Simulation summary

crystal & symmetry & case & functional & electron affinity [eV] \\
\hline
orthorhombic AlBa$_3$FO$_4$(011) surface & Pnma, No. 62 & F termination above Ba, from the bulk band edges & HSE & -1.4 \\